First-principles data

We ran HSE06 on Ag2Cu7 (11-20) [#162] (9.1 Å thick film) and found that its calculated band gap is 0.00 eV.